In the lab, unstrained Al2O3 (α (sapphire), R-3c) shows a band gap of 8.8 eV. GW (G0W0 from PBE) predicts that aluminium oxide (R-3) (-4.5% equibiaxial strain in (0001)) has a calculated Eg of 9.21 eV.
PBEsol gives GeTiO3 (I4/m) (at 0.5 GPa) a calculated Eg of 1.69 eV.